{"compound": "orthorhombic Be2GeO4", "space_group": "Pnma", "method": "r2SCAN", "r2SCAN Boltzmann-transport lattice thermal conductivity κ_l along the best-conducting direction at 300 K [W/(m K)]": 52.61, "r2SCAN lattice thermal conductivity to linear CTE ratio κ_L/α at 300 K [MW/m]": 9.29}
{"compound": "monoclinic CsAg3Hg2SnAs4Se12", "space_group": "C2", "system": "temperature: 300", "method": "r2SCAN+rVV10", "r2SCAN Boltzmann-transport lattice thermal conductivity κ_l along the best-conducting direction at 300 K [W/(m K)]": 0.29, "isotopically pure average lattice thermal conductivity at 300 K (r2SCAN, BTE) [W/(m K)]": 0.27, "relative weight of four-phonon processes in the scattering of heat-conducting phonons at 300 K (r2SCAN Boltzmann transport) [%]": 23.0, "phonon mean free path at 50% cumulative lattice thermal conductivity at 300 K (BTE, r2SCAN) [nm]": 8.1, "lattice thermal conductivity along the a axis at 300 K from the Boltzmann transport equation with r2SCAN [W/(m K)]": 0.27, "b-axis lattice thermal conductivity at 300 K from the Boltzmann transport equation with r2SCAN [W/(m K)]": 0.24}
{"compound": "delafossite copper aluminum oxide", "space_group": "R-3m", "system": "temperature: 300", "method": "r2SCAN", "r2SCAN Boltzmann-transport lattice thermal conductivity κ_l along the best-conducting direction at 300 K [W/(m K)]": 74.93, "isotopically pure average lattice thermal conductivity at 300 K (r2SCAN, BTE) [W/(m K)]": 63.40, "relative weight of four-phonon processes in the scattering of heat-conducting phonons at 300 K (r2SCAN Boltzmann transport) [%]": 9.5, "phonon mean free path at 50% cumulative lattice thermal conductivity at 300 K (BTE, r2SCAN) [nm]": 82.8, "c-axis lattice thermal conductivity at 300 K from the Boltzmann transport equation with r2SCAN [W/(m K)]": 74.93, "lab value": "thermal conductivity = 3.5 W/(m K) (delafossite, 298 K)"}
{"compound": "monoclinic Cd4GeTeS5", "space_group": "Cc", "system": "temperature: 300", "method": "r2SCAN", "r2SCAN Boltzmann-transport lattice thermal conductivity κ_l along the best-conducting direction at 300 K [W/(m K)]": 1.89, "isotopically pure average lattice thermal conductivity at 300 K (r2SCAN, BTE) [W/(m K)]": 1.69, "relative weight of four-phonon processes in the scattering of heat-conducting phonons at 300 K (r2SCAN Boltzmann transport) [%]": 16.4, "phonon mean free path at 50% cumulative lattice thermal conductivity at 300 K (BTE, r2SCAN) [nm]": 153.3, "lattice thermal conductivity along the a axis at 300 K from the Boltzmann transport equation with r2SCAN [W/(m K)]": 1.86, "b-axis lattice thermal conductivity at 300 K from the Boltzmann transport equation with r2SCAN [W/(m K)]": 1.48}
{"compound": "rhombohedral ScSbSe3", "space_group": "R3m", "method": "r2SCAN+rVV10", "r2SCAN Boltzmann-transport lattice thermal conductivity κ_l along the best-conducting direction at 300 K [W/(m K)]": 3.93}
{"compound": "triclinic PbThMo10Re2Se6S10", "space_group": "P-1", "method": "r2SCAN", "r2SCAN Boltzmann-transport lattice thermal conductivity κ_l along the best-conducting direction at 300 K [W/(m K)]": 1.24}
{"compound": "half-Heusler NbIrGe", "space_group": "F-43m", "system": "temperature: 300", "method": "r2SCAN", "r2SCAN Boltzmann-transport lattice thermal conductivity κ_l along the best-conducting direction at 300 K [W/(m K)]": 32.38, "isotopically pure average lattice thermal conductivity at 300 K (r2SCAN, BTE) [W/(m K)]": 34.24, "relative weight of four-phonon processes in the scattering of heat-conducting phonons at 300 K (r2SCAN Boltzmann transport) [%]": 3.7, "phonon mean free path at 50% cumulative lattice thermal conductivity at 300 K (BTE, r2SCAN) [nm]": 66.5, "lattice thermal conductivity along the a axis at 300 K from the Boltzmann transport equation with r2SCAN [W/(m K)]": 32.38, "b-axis lattice thermal conductivity at 300 K from the Boltzmann transport equation with r2SCAN [W/(m K)]": 32.38}
{"compound": "monoclinic TlBi3Te2I6", "space_group": "C2", "system": "temperature: 300", "method": "r2SCAN+rVV10", "r2SCAN Boltzmann-transport lattice thermal conductivity κ_l along the best-conducting direction at 300 K [W/(m K)]": 0.29, "isotopically pure average lattice thermal conductivity at 300 K (r2SCAN, BTE) [W/(m K)]": 0.21, "relative weight of four-phonon processes in the scattering of heat-conducting phonons at 300 K (r2SCAN Boltzmann transport) [%]": 18.0, "phonon mean free path at 50% cumulative lattice thermal conductivity at 300 K (BTE, r2SCAN) [nm]": 18.2, "lattice thermal conductivity along the a axis at 300 K from the Boltzmann transport equation with r2SCAN [W/(m K)]": 0.23, "b-axis lattice thermal conductivity at 300 K from the Boltzmann transport equation with r2SCAN [W/(m K)]": 0.20}
{"compound": "hexagonal molybdenum dioxide", "space_group": "P63/mmc", "system": "temperature: 300", "method": "r2SCAN+rVV10", "r2SCAN Boltzmann-transport lattice thermal conductivity κ_l along the best-conducting direction at 300 K [W/(m K)]": 215.23, "isotopically pure average lattice thermal conductivity at 300 K (r2SCAN, BTE) [W/(m K)]": 171.94, "relative weight of four-phonon processes in the scattering of heat-conducting phonons at 300 K (r2SCAN Boltzmann transport) [%]": 1.8, "phonon mean free path at 50% cumulative lattice thermal conductivity at 300 K (BTE, r2SCAN) [nm]": 176.9, "lattice thermal conductivity along the a axis at 300 K from the Boltzmann transport equation with r2SCAN [W/(m K)]": 215.23, "b-axis lattice thermal conductivity at 300 K from the Boltzmann transport equation with r2SCAN [W/(m K)]": 215.23}
{"compound": "Al4Si4C7", "space_group": "R-3m", "system": "temperature: 300", "method": "r2SCAN", "r2SCAN Boltzmann-transport lattice thermal conductivity κ_l along the best-conducting direction at 300 K [W/(m K)]": 83.46, "isotopically pure average lattice thermal conductivity at 300 K (r2SCAN, BTE) [W/(m K)]": 71.61, "relative weight of four-phonon processes in the scattering of heat-conducting phonons at 300 K (r2SCAN Boltzmann transport) [%]": 5.0, "phonon mean free path at 50% cumulative lattice thermal conductivity at 300 K (BTE, r2SCAN) [nm]": 104.2, "lattice thermal conductivity along the a axis at 300 K from the Boltzmann transport equation with r2SCAN [W/(m K)]": 83.46, "b-axis lattice thermal conductivity at 300 K from the Boltzmann transport equation with r2SCAN [W/(m K)]": 83.46}
{"compound": "tetragonal ScTi4Ni4CuGe5", "space_group": "I-4", "system": "temperature: 300", "method": "r2SCAN", "r2SCAN Boltzmann-transport lattice thermal conductivity κ_l along the best-conducting direction at 300 K [W/(m K)]": 16.44, "isotopically pure average lattice thermal conductivity at 300 K (r2SCAN, BTE) [W/(m K)]": 16.63, "relative weight of four-phonon processes in the scattering of heat-conducting phonons at 300 K (r2SCAN Boltzmann transport) [%]": 3.0, "phonon mean free path at 50% cumulative lattice thermal conductivity at 300 K (BTE, r2SCAN) [nm]": 63.5, "lattice thermal conductivity along the a axis at 300 K from the Boltzmann transport equation with r2SCAN [W/(m K)]": 15.20, "b-axis lattice thermal conductivity at 300 K from the Boltzmann transport equation with r2SCAN [W/(m K)]": 15.20}
{"compound": "CsTlBa2V2O8", "space_group": "P21", "system": "temperature: 300", "method": "r2SCAN", "r2SCAN Boltzmann-transport lattice thermal conductivity κ_l along the best-conducting direction at 300 K [W/(m K)]": 0.57, "isotopically pure average lattice thermal conductivity at 300 K (r2SCAN, BTE) [W/(m K)]": 0.53, "relative weight of four-phonon processes in the scattering of heat-conducting phonons at 300 K (r2SCAN Boltzmann transport) [%]": 23.6, "phonon mean free path at 50% cumulative lattice thermal conductivity at 300 K (BTE, r2SCAN) [nm]": 1.8, "lattice thermal conductivity along the a axis at 300 K from the Boltzmann transport equation with r2SCAN [W/(m K)]": 0.57, "b-axis lattice thermal conductivity at 300 K from the Boltzmann transport equation with r2SCAN [W/(m K)]": 0.51}
{"compound": "α-lanthanum metaborate", "system": "temperature: 300", "method": "r2SCAN", "r2SCAN Boltzmann-transport lattice thermal conductivity κ_l along the best-conducting direction at 300 K [W/(m K)]": 10.22, "isotopically pure average lattice thermal conductivity at 300 K (r2SCAN, BTE) [W/(m K)]": 5.79, "relative weight of four-phonon processes in the scattering of heat-conducting phonons at 300 K (r2SCAN Boltzmann transport) [%]": 13.1, "phonon mean free path at 50% cumulative lattice thermal conductivity at 300 K (BTE, r2SCAN) [nm]": 14.0, "lattice thermal conductivity along the a axis at 300 K from the Boltzmann transport equation with r2SCAN [W/(m K)]": 6.95, "b-axis lattice thermal conductivity at 300 K from the Boltzmann transport equation with r2SCAN [W/(m K)]": 3.42}
{"compound": "zircon-type YAsO4", "space_group": "I41/amd", "system": "temperature: 300", "method": "r2SCAN", "r2SCAN Boltzmann-transport lattice thermal conductivity κ_l along the best-conducting direction at 300 K [W/(m K)]": 18.04, "isotopically pure average lattice thermal conductivity at 300 K (r2SCAN, BTE) [W/(m K)]": 13.46, "relative weight of four-phonon processes in the scattering of heat-conducting phonons at 300 K (r2SCAN Boltzmann transport) [%]": 5.0, "phonon mean free path at 50% cumulative lattice thermal conductivity at 300 K (BTE, r2SCAN) [nm]": 36.0, "lattice thermal conductivity along the a axis at 300 K from the Boltzmann transport equation with r2SCAN [W/(m K)]": 11.14, "b-axis lattice thermal conductivity at 300 K from the Boltzmann transport equation with r2SCAN [W/(m K)]": 11.14}
{"compound": "trigonal Mg2Ta2V2O9", "space_group": "P-3c1", "system": "temperature: 300", "method": "r2SCAN", "remark": "without scattering by spins", "r2SCAN Boltzmann-transport lattice thermal conductivity κ_l along the best-conducting direction at 300 K [W/(m K)]": 7.35, "isotopically pure average lattice thermal conductivity at 300 K (r2SCAN, BTE) [W/(m K)]": 7.31, "lattice thermal conductivity along the a axis at 300 K from the Boltzmann transport equation with r2SCAN [W/(m K)]": 7.19, "b-axis lattice thermal conductivity at 300 K from the Boltzmann transport equation with r2SCAN [W/(m K)]": 7.19, "c-axis lattice thermal conductivity at 300 K from the Boltzmann transport equation with r2SCAN [W/(m K)]": 7.35}
{"compound": "hexagonal MoBe2C2", "space_group": "P63/mmc", "system": "temperature: 300", "method": "r2SCAN", "remark": "without scattering by electrons", "r2SCAN Boltzmann-transport lattice thermal conductivity κ_l along the best-conducting direction at 300 K [W/(m K)]": 77.41, "isotopically pure average lattice thermal conductivity at 300 K (r2SCAN, BTE) [W/(m K)]": 76.63, "lattice thermal conductivity along the a axis at 300 K from the Boltzmann transport equation with r2SCAN [W/(m K)]": 77.41, "b-axis lattice thermal conductivity at 300 K from the Boltzmann transport equation with r2SCAN [W/(m K)]": 77.41, "c-axis lattice thermal conductivity at 300 K from the Boltzmann transport equation with r2SCAN [W/(m K)]": 42.47}
{"compound": "hexagonal Mg2Pt3O8", "space_group": "P63mc", "system": "temperature: 300", "method": "r2SCAN", "r2SCAN Boltzmann-transport lattice thermal conductivity κ_l along the best-conducting direction at 300 K [W/(m K)]": 23.83, "isotopically pure average lattice thermal conductivity at 300 K (r2SCAN, BTE) [W/(m K)]": 18.50, "relative weight of four-phonon processes in the scattering of heat-conducting phonons at 300 K (r2SCAN Boltzmann transport) [%]": 3.3, "phonon mean free path at 50% cumulative lattice thermal conductivity at 300 K (BTE, r2SCAN) [nm]": 97.2, "lattice thermal conductivity along the a axis at 300 K from the Boltzmann transport equation with r2SCAN [W/(m K)]": 23.83, "b-axis lattice thermal conductivity at 300 K from the Boltzmann transport equation with r2SCAN [W/(m K)]": 23.83}
{"compound": "rhombohedral BaSr3Zn4Sn19", "space_group": "R3c", "method": "r2SCAN+rVV10", "r2SCAN Boltzmann-transport lattice thermal conductivity κ_l along the best-conducting direction at 300 K [W/(m K)]": 0.62}
{"compound": "WMo3S8", "space_group": "Pmmn", "method": "r2SCAN+rVV10", "r2SCAN Boltzmann-transport lattice thermal conductivity κ_l along the best-conducting direction at 300 K [W/(m K)]": 69.81}
{"compound": "monoclinic CuCdAlTe3", "space_group": "Cm", "method": "r2SCAN+rVV10", "r2SCAN Boltzmann-transport lattice thermal conductivity κ_l along the best-conducting direction at 300 K [W/(m K)]": 6.36}
{"compound": "orthorhombic Mg3BiSb5", "space_group": "I212121", "method": "r2SCAN+rVV10", "r2SCAN Boltzmann-transport lattice thermal conductivity κ_l along the best-conducting direction at 300 K [W/(m K)]": 2.34}
{"compound": "orthorhombic InAlO3", "space_group": "Pnma", "method": "r2SCAN", "r2SCAN Boltzmann-transport lattice thermal conductivity κ_l along the best-conducting direction at 300 K [W/(m K)]": 21.19}
{"compound": "orthorhombic Be2MnTe3", "space_group": "Imm2", "system": "temperature: 300", "method": "r2SCAN+rVV10", "remark": "without scattering by spins", "r2SCAN Boltzmann-transport lattice thermal conductivity κ_l along the best-conducting direction at 300 K [W/(m K)]": 17.80, "isotopically pure average lattice thermal conductivity at 300 K (r2SCAN, BTE) [W/(m K)]": 16.59, "lattice thermal conductivity along the a axis at 300 K from the Boltzmann transport equation with r2SCAN [W/(m K)]": 13.50, "b-axis lattice thermal conductivity at 300 K from the Boltzmann transport equation with r2SCAN [W/(m K)]": 17.80, "c-axis lattice thermal conductivity at 300 K from the Boltzmann transport equation with r2SCAN [W/(m K)]": 15.05}
{"compound": "LuCuO2", "space_group": "R-3m", "system": "temperature: 300, grain: 20", "method": "r2SCAN", "r2SCAN Boltzmann-transport lattice thermal conductivity κ_l along the best-conducting direction at 300 K [W/(m K)]": 22.14, "isotopically pure average lattice thermal conductivity at 300 K (r2SCAN, BTE) [W/(m K)]": 20.41, "relative weight of four-phonon processes in the scattering of heat-conducting phonons at 300 K (r2SCAN Boltzmann transport) [%]": 15.0, "phonon mean free path at 50% cumulative lattice thermal conductivity at 300 K (BTE, r2SCAN) [nm]": 168.1, "lattice thermal conductivity along the a axis at 300 K from the Boltzmann transport equation with r2SCAN [W/(m K)]": 19.25, "b-axis lattice thermal conductivity at 300 K from the Boltzmann transport equation with r2SCAN [W/(m K)]": 19.25}